Compound	Space group	Theory	net magnetic moment μ [μB/atom]
AlLiNa$_2$H$_6$	P2$_1$/c	GGA-PBEsol	0.00